According to PET-OMat-S (machine-learned potential), BSb (P6₃mc, no. 186) has a c44 of 71.54 GPa, an isotropic Poisson ratio (VRH) of 0.174, a calculated Vickers hardness (empirical relation) of 12.51 GPa, a longitudinal wave speed cL in a polycrystal of 5.913 km s⁻¹, a speed of sound (shear waves, polycrystal) of 3.716 km s⁻¹ and a ΘD (elastic) of 461.8 K.

According to PET-OMat-S (machine-learned potential), IrCoRuSi₆ (P3m1, no. 156) has a c44 of 58.90 GPa, an isotropic Poisson ratio (VRH) of 0.384, a longitudinal wave speed cL in a polycrystal of 5.790 km s⁻¹, a speed of sound (shear waves, polycrystal) of 2.515 km s⁻¹ and a ΘD (elastic) of 346.1 K.

According to PET-OMAD-S (machine-learned potential), NbTaC₂ (P6̄m2, no. 187) has a c44 of 215.3 GPa.

According to DFT (PBE), Al4SbAs3 (P-43m) has a c44 of 46.30 GPa, an isotropic Poisson ratio (VRH) of 0.254, a calculated Vickers hardness (empirical relation) of 5.492 GPa, a longitudinal wave speed cL in a polycrystal of 5.423 km s⁻¹, a speed of sound (shear waves, polycrystal) of 3.112 km s⁻¹ and a ΘD (elastic) of 351.4 K.